Relaxed structures from a DFT study of In on P's site at the In core of the 90° Shockley partial in InP (F-43m)

They can include metastable forms and reference structures, such as a clean host or a free molecule. Learned potentials proposed many of the starting structures, and made any amorphous part.

The defect in the dipole's cell (In289P287, charge -2), relaxed in r2SCAN:
576
Lattice="20.4103 -20.5032 0.021 22.9027 20.5032 -0.0398 0 0 16.707" pbc="T T T"
P 21.249 -17.522 0.033
In 23.644 -16.665 0.031
P 16.288 -14.104 0.032
P 23.526 -14.105 0.016
In 18.702 -13.245 0.025
In 25.911 -13.219 0.01
P 11.42 -10.697 0.028
P 18.673 -10.68 0.017
In 13.844 -9.825 0.011
In 21.085 -9.826 0.01
P 21.125 -7.263 0.005
In 8.954 -6.388 0.026
In 16.314 -6.388 0.015
In 30.681 -6.442 0.001
P 37.669 -3.879 0.021
P 8.861 -3.831 0.012
P 16.445 -3.826 0.03
In 3.965 -2.994 0.013
In 18.892 -2.98 0.008
P 19.291 -0.439 0.045
P 39.751 -0.438 -0.008
In 1.167 0.426 0.037
In 21.709 0.443 -0.006
P 36.891 2.929 0.022
P 22.057 2.99 -0.011
In 39.299 3.834 0.008
In 17.402 3.933 -0.012
P 31.887 6.34 0.027
P 24.595 6.416 -0.014
P 17.452 6.473 -0.006
In 34.317 7.221 0.007
In 19.841 7.308 -0.014
In 27.021 7.254 -0.009
P 27.051 9.816 -0.007
P 19.839 9.856 -0.004
In 15.044 10.667 0.015
In 22.238 10.701 -0.011
In 29.474 10.665 0.008
P 29.44 13.23 -0.01
P 22.181 13.253 -0.007
In 17.378 14.083 0
In 24.585 14.099 -0.015
P 24.459 16.653 -0.02
In 19.626 17.513 -0.005
P 3.586 -0.449 0.068
In 14.578 0.624 0.137
In 31.892 3.755 0.076
P 14.998 13.207 0.062
In 33.115 -3.05 0.192
P 33.814 -0.641 0.712
In 12.04 0.719 1.191
P 35.976 -0.517 1.936
P 11.461 3.14 1.937
In 12.662 -6.321 2.043
P 12.697 -3.755 2.003
P 29.969 -0.498 1.958
In 25.366 0.439 1.967
P 25.7 2.985 2.047
In 28.167 3.801 2.045
In 6.821 3.856 2.05
In 13.819 4.014 2.021
In 9.084 7.284 2.045
P 17.645 -17.516 2.127
In 20.05 -16.659 2.122
P 19.923 -14.1 2.109
P 27.112 -14.092 2.08
In 15.029 -13.289 2.12
In 22.326 -13.249 2.102
P 15.034 -10.706 2.109
P 22.284 -10.69 2.094
P 29.455 -10.678 2.077
In 31.862 -9.875 2.075
In 10.214 -9.803 2.118
In 17.454 -9.83 2.106
In 24.682 -9.826 2.089
P 17.502 -7.26 2.11
P 24.707 -7.271 2.081
P 31.845 -7.345 2.07
P 10.224 -7.225 2.106
In 19.927 -6.406 2.095
In 27.106 -6.419 2.073
P 27.199 -3.866 2.054
P 5.207 -3.848 2.109
P 20.073 -3.845 2.098
In 7.633 -2.979 2.134
In 22.499 -2.971 2.07
In 29.598 -3.038 2.051
In 36.503 -3.006 2.12
In 15.195 -2.915 2.089
P 22.916 -0.43 2.054
In 4.83 0.414 2.13
In 18.123 0.429 2.145
In 40.884 0.433 2.096
P 4.444 2.965 2.086
P 18.477 2.983 2.088
In 35.568 3.675 2.113
In 20.877 3.854 2.08
P 35.512 6.288 2.088
P 20.993 6.414 2.079
P 28.24 6.372 2.069
P 13.858 6.538 2.063
In 30.68 7.21 2.12
In 16.264 7.309 2.081
In 23.398 7.274 2.076
P 16.251 9.847 2.099
P 23.427 9.833 2.08
P 30.699 9.791 2.095
In 18.64 10.702 2.087
In 25.839 10.681 2.08
P 18.58 13.249 2.093
P 25.798 13.242 2.078
In 20.97 14.104 2.083
In 28.215 14.094 2.079
P 20.842 16.653 2.079
In 23.23 17.513 2.069
P 22.896 20.062 2.075
In 34.222 -6.484 2.194
P 7.275 -0.423 2.199
P 15.704 -0.392 2.216
P 33.038 2.856 2.213
P 34.159 -3.958 2.315
In 32.321 0.368 2.492
In 11.463 -0.312 3.701
In 28.799 0.42 4.007
P 30.632 -4.067 4.119
In 26.067 -2.987 4.139
P 26.408 -0.441 4.112
In 37.212 0.396 4.05
P 14.891 3.07 4.135
In 24.491 3.842 4.139
In 10.346 3.922 4.093
P 10.29 6.47 4.13
P 21.264 -17.523 4.205
In 23.665 -16.672 4.193
P 16.29 -14.111 4.201
P 23.525 -14.115 4.186
In 18.702 -13.251 4.194
In 25.918 -13.259 4.172
P 11.417 -10.708 4.204
P 18.675 -10.688 4.188
P 25.859 -10.706 4.172
In 28.252 -9.864 4.164
In 13.829 -9.791 4.186
In 21.085 -9.834 4.181
P 21.127 -7.275 4.176
P 28.241 -7.327 4.16
P 13.849 -7.209 4.166
In 30.655 -6.582 4.162
In 8.964 -6.387 4.199
In 16.289 -6.366 4.192
In 23.53 -6.406 4.166
P 23.661 -3.85 4.156
P 37.694 -3.861 4.207
P 8.934 -3.834 4.2
P 16.396 -3.799 4.194
In 3.949 -3.006 4.194
In 11.421 -2.98 4.16
In 18.861 -2.968 4.177
P 3.602 -0.456 4.183
P 19.295 -0.432 4.226
P 39.698 -0.431 4.165
In 1.185 0.428 4.186
In 21.734 0.434 4.159
In 8.664 0.538 4.181
In 14.322 0.555 4.204
P 29.352 2.936 4.159
P 7.985 3.033 4.151
P 22.067 2.982 4.156
P 36.882 2.956 4.193
In 39.301 3.828 4.168
In 17.303 3.863 4.166
P 31.879 6.327 4.23
P 17.408 6.422 4.174
P 24.6 6.403 4.156
In 27.023 7.245 4.155
In 34.314 7.206 4.176
In 12.671 7.326 4.159
In 19.805 7.275 4.167
P 19.824 9.831 4.174
P 27.051 9.809 4.164
P 12.647 9.858 4.162
In 15.056 10.655 4.194
In 22.223 10.688 4.17
In 29.473 10.662 4.177
P 15.023 13.187 4.235
P 22.172 13.243 4.173
P 29.447 13.227 4.165
In 17.387 14.098 4.186
In 24.575 14.092 4.167
P 24.446 16.646 4.161
In 19.648 17.533 4.169
In 31.864 3.741 4.296
In 32.931 -3.115 4.399
P 32.234 -0.628 4.982
P 30.177 -0.645 5.881
In 27.099 -6.444 6.249
P 27.173 -3.894 6.233
P 20.078 -3.85 6.25
In 29.575 -3.133 6.193
In 22.501 -2.979 6.245
P 36.155 -0.452 6.198
P 7.252 -0.414 6.175
P 22.904 -0.438 6.241
In 4.818 0.416 6.234
In 40.895 0.436 6.241
In 25.314 0.455 6.223
P 18.464 2.978 6.249
P 25.678 2.996 6.236
In 20.873 3.843 6.239
In 28.129 3.839 6.222
In 6.822 3.869 6.245
In 9.087 7.287 6.218
In 23.399 7.266 6.244
P 22.925 20.072 6.239
P 17.633 -17.515 6.301
In 20.044 -16.664 6.289
P 19.916 -14.104 6.284
P 27.113 -14.082 6.265
In 22.322 -13.255 6.272
In 15.073 -13.244 6.288
P 15.051 -10.674 6.271
P 22.278 -10.695 6.27
P 29.456 -10.672 6.253
In 31.858 -9.852 6.277
In 10.216 -9.814 6.298
In 17.471 -9.82 6.274
In 24.676 -9.832 6.254
P 17.515 -7.257 6.262
P 24.697 -7.278 6.255
P 31.841 -7.321 6.276
P 10.22 -7.235 6.29
In 34.233 -6.492 6.337
In 19.937 -6.406 6.261
In 12.661 -6.348 6.288
P 5.205 -3.85 6.283
P 12.704 -3.779 6.273
In 7.625 -2.969 6.257
In 36.493 -2.992 6.285
In 15.184 -2.896 6.286
P 15.522 -0.334 6.338
In 18.015 0.433 6.278
In 11.495 0.655 6.261
P 4.449 2.969 6.255
P 11.458 3.188 6.279
In 35.656 3.819 6.296
In 13.862 3.977 6.262
P 20.992 6.407 6.251
P 28.228 6.399 6.252
P 35.56 6.387 6.272
P 13.853 6.509 6.251
In 30.669 7.232 6.299
In 16.257 7.302 6.268
P 16.249 9.843 6.286
P 23.428 9.826 6.255
P 30.694 9.805 6.272
In 18.64 10.696 6.263
In 25.841 10.675 6.254
P 18.585 13.242 6.27
P 25.8 13.237 6.254
In 20.973 14.109 6.263
In 28.216 14.091 6.251
P 20.847 16.66 6.26
In 23.236 17.521 6.253
P 34.175 -3.962 6.42
P 33.223 2.933 6.384
In 33.781 0.428 6.728
In 29.12 0.422 8.121
P 26.612 -0.431 8.223
In 25.909 -13.211 8.335
P 25.871 -10.662 8.343
In 28.27 -9.818 8.336
P 28.281 -7.271 8.34
In 23.534 -6.4 8.344
P 30.73 -3.894 8.322
P 16.449 -3.828 8.327
P 23.674 -3.839 8.333
In 11.296 -2.983 8.291
In 18.897 -2.979 8.34
In 26.083 -2.957 8.314
P 10.561 -0.497 8.304
P 19.305 -0.44 8.309
P 39.75 -0.438 8.337
In 21.719 0.443 8.307
In 37.316 0.368 8.313
P 7.96 3.004 8.347
P 22.059 2.991 8.33
P 29.397 2.964 8.281
P 15.015 3.127 8.347
In 17.389 3.921 8.349
In 24.482 3.861 8.323
P 24.595 6.418 8.338
P 10.256 6.51 8.333
In 12.664 7.301 8.344
In 19.838 7.305 8.344
In 27.021 7.255 8.343
P 12.651 9.834 8.337
P 27.051 9.818 8.347
In 22.239 10.703 8.346
P 29.439 13.231 8.347
P 22.187 13.257 8.35
In 24.591 14.106 8.345
P 24.471 16.662 8.341
In 19.628 17.514 8.347
P 21.259 -17.525 8.373
In 23.653 -16.668 8.357
P 16.288 -14.103 8.382
P 23.529 -14.107 8.356
In 18.702 -13.246 8.374
P 11.42 -10.698 8.394
P 18.673 -10.681 8.366
In 13.845 -9.832 8.373
In 21.086 -9.827 8.358
P 13.892 -7.265 8.35
P 21.125 -7.264 8.354
In 8.952 -6.396 8.374
In 16.317 -6.39 8.351
In 30.681 -6.44 8.354
P 37.671 -3.878 8.375
P 8.86 -3.837 8.374
In 3.978 -2.984 8.379
P 3.665 -0.43 8.358
In 1.222 0.427 8.358
In 8.185 0.435 8.377
P 36.891 2.93 8.374
In 31.891 3.755 8.432
In 39.3 3.835 8.356
In 10.295 3.98 8.373
P 31.887 6.339 8.385
P 17.448 6.465 8.354
In 34.317 7.219 8.368
P 19.84 9.854 8.353
In 15.047 10.672 8.375
In 29.474 10.666 8.36
P 15 13.211 8.419
In 17.38 14.085 8.356
In 33.115 -3.049 8.546
In 14.518 0.613 8.538
P 33.811 -0.639 9.069
In 12.086 0.618 9.965
P 12.763 -3.753 10.318
P 29.963 -0.495 10.313
P 35.977 -0.515 10.288
In 25.368 0.442 10.312
P 27.086 -14.046 10.424
In 22.327 -13.248 10.444
P 22.284 -10.688 10.443
P 29.444 -10.642 10.433
In 31.859 -9.865 10.438
In 24.681 -9.824 10.436
P 24.705 -7.269 10.432
P 31.844 -7.337 10.428
In 19.931 -6.403 10.444
In 27.102 -6.413 10.421
In 12.677 -6.332 10.404
P 27.194 -3.86 10.407
P 20.075 -3.84 10.438
In 22.502 -2.967 10.417
In 29.595 -3.034 10.404
In 15.276 -2.93 10.416
P 22.917 -0.425 10.384
In 18.264 0.435 10.445
In 40.895 0.434 10.431
P 4.402 2.974 10.437
P 18.512 2.992 10.434
P 25.705 2.989 10.395
P 11.451 3.07 10.419
In 28.171 3.808 10.397
In 6.753 3.913 10.4
In 20.904 3.865 10.428
In 13.814 3.971 10.414
P 35.515 6.287 10.444
P 21.006 6.423 10.434
P 28.245 6.38 10.422
P 13.852 6.502 10.44
In 9.055 7.329 10.408
In 16.257 7.293 10.442
In 23.41 7.284 10.431
P 23.437 9.842 10.436
P 30.706 9.807 10.449
In 18.636 10.696 10.442
In 25.85 10.694 10.436
P 18.579 13.244 10.447
P 25.814 13.255 10.436
In 20.969 14.104 10.437
In 28.232 14.116 10.44
P 20.841 16.654 10.432
In 23.228 17.516 10.422
P 22.911 20.067 10.389
P 17.647 -17.516 10.473
In 20.051 -16.658 10.462
P 19.924 -14.099 10.457
In 15.034 -13.293 10.475
P 15.041 -10.71 10.467
In 10.218 -9.784 10.48
In 17.46 -9.828 10.457
P 17.506 -7.256 10.453
P 10.232 -7.196 10.465
In 34.223 -6.48 10.55
P 5.234 -3.827 10.476
In 36.503 -3.004 10.473
In 7.658 -2.93 10.495
P 15.889 -0.432 10.45
In 4.793 0.427 10.489
In 35.57 3.674 10.468
In 30.684 7.222 10.475
P 16.248 9.835 10.456
P 7.233 -0.388 10.572
P 33.039 2.856 10.568
P 34.159 -3.955 10.67
In 32.316 0.37 10.848
P 12.4 -0.457 12.268
In 28.791 0.424 12.363
In 37.219 0.396 12.4
In 23.63 -16.662 12.549
P 23.509 -14.107 12.54
In 18.708 -13.249 12.546
In 25.898 -13.245 12.532
P 18.678 -10.684 12.542
P 25.849 -10.694 12.528
In 13.837 -9.791 12.543
In 21.09 -9.831 12.534
In 28.236 -9.84 12.519
P 21.125 -7.269 12.53
P 28.234 -7.307 12.514
P 13.862 -7.205 12.525
In 30.651 -6.574 12.516
In 16.305 -6.371 12.543
In 23.531 -6.403 12.521
P 30.629 -4.06 12.473
P 16.424 -3.803 12.548
P 23.655 -3.844 12.511
In 18.889 -2.965 12.529
In 26.062 -2.983 12.494
In 11.649 -2.914 12.47
P 3.547 -0.455 12.523
P 26.396 -0.435 12.469
P 39.708 -0.428 12.507
In 1.143 0.427 12.529
In 21.78 0.441 12.51
P 29.351 2.94 12.513
P 14.942 2.99 12.484
P 22.091 2.992 12.507
P 36.887 2.955 12.545
P 7.884 3.123 12.499
In 39.307 3.826 12.52
In 17.329 3.851 12.517
In 24.512 3.856 12.491
In 10.269 3.974 12.497
P 17.414 6.409 12.528
P 24.62 6.419 12.509
P 10.26 6.512 12.481
In 34.318 7.212 12.53
In 12.659 7.316 12.523
In 19.808 7.272 12.521
In 27.044 7.273 12.508
P 19.824 9.827 12.527
P 27.083 9.843 12.517
P 12.644 9.85 12.518
In 15.052 10.651 12.549
In 22.223 10.688 12.524
In 29.508 10.72 12.53
P 22.171 13.242 12.526
P 29.514 13.303 12.52
In 17.386 14.096 12.539
In 24.574 14.093 12.521
P 24.442 16.647 12.514
In 19.645 17.534 12.52
P 21.237 -17.523 12.558
P 16.297 -14.113 12.555
P 11.423 -10.699 12.559
In 9.036 -6.253 12.556
P 37.692 -3.861 12.559
P 9.073 -3.642 12.556
In 3.944 -2.999 12.551
P 19.351 -0.431 12.571
In 14.774 0.419 12.564
In 31.865 3.746 12.65
P 31.882 6.334 12.583
P 15.022 13.183 12.588
In 8.373 0.602 12.667
In 32.928 -3.111 12.753
P 32.23 -0.624 13.337
In 10.843 0.601 13.933
P 30.172 -0.643 14.235
In 29.572 -3.13 14.548
P 36.16 -0.451 14.55
P 11.443 3.041 14.535
P 19.915 -14.101 14.642
P 27.086 -14.063 14.63
In 22.32 -13.252 14.636
In 15.079 -13.245 14.641
P 15.058 -10.675 14.624
P 22.277 -10.692 14.628
P 29.443 -10.645 14.603
In 10.222 -9.787 14.645
In 17.475 -9.815 14.631
In 24.675 -9.831 14.619
In 31.852 -9.848 14.626
P 24.695 -7.277 14.613
P 31.839 -7.317 14.627
P 10.233 -7.198 14.64
P 17.516 -7.25 14.626
In 19.938 -6.401 14.62
In 27.096 -6.44 14.61
In 12.673 -6.319 14.637
P 5.213 -3.853 14.626
P 27.169 -3.889 14.589
P 20.076 -3.841 14.618
In 22.501 -2.973 14.606
In 36.493 -2.991 14.638
In 7.624 -2.925 14.621
P 7.011 -0.433 14.602
P 22.895 -0.43 14.621
In 4.644 0.417 14.637
In 40.885 0.434 14.597
In 25.31 0.459 14.588
P 4.39 2.977 14.619
P 18.5 2.988 14.605
P 25.681 3.001 14.595
In 28.132 3.846 14.577
In 35.659 3.819 14.648
In 6.756 3.888 14.617
In 13.828 3.878 14.581
In 20.902 3.852 14.593
P 13.841 6.433 14.587
P 21.005 6.413 14.604
P 28.234 6.408 14.606
P 35.564 6.387 14.623
In 9.054 7.322 14.565
In 16.234 7.273 14.615
In 23.41 7.271 14.596
P 16.239 9.819 14.636
P 23.435 9.83 14.607
P 30.703 9.823 14.624
In 18.629 10.684 14.615
In 25.848 10.679 14.605
P 18.578 13.232 14.622
P 25.805 13.238 14.604
In 20.965 14.104 14.614
In 28.221 14.097 14.601
P 20.838 16.655 14.612
In 23.225 17.519 14.605
P 22.911 20.072 14.599
P 17.628 -17.516 14.659
In 20.036 -16.662 14.652
In 34.233 -6.49 14.689
P 12.744 -3.733 14.651
In 15.243 -2.925 14.664
In 18.15 0.44 14.661
P 33.225 2.935 14.737
In 30.674 7.246 14.65
P 34.175 -3.961 14.772
P 15.709 -0.39 14.767
In 33.784 0.429 15.079
P 10.553 -0.472 16.244
In 29.12 0.423 16.477
P 26.612 -0.431 16.583
P 29.397 2.965 16.635
In 10.277 3.967 16.591
P 10.251 6.501 16.637
P 25.871 -10.669 16.709
In 28.27 -9.822 16.703
P 13.888 -7.257 16.697
P 28.281 -7.274 16.698
In 23.534 -6.399 16.703
P 30.73 -3.896 16.675
P 23.673 -3.838 16.692
In 26.083 -2.957 16.673
In 11.286 -2.919 16.66
In 8.195 0.38 16.686
In 37.316 0.366 16.67
P 7.955 2.966 16.664
P 15.035 3.138 16.681
In 24.481 3.86 16.683
In 12.66 7.288 16.664
P 12.65 9.823 16.676
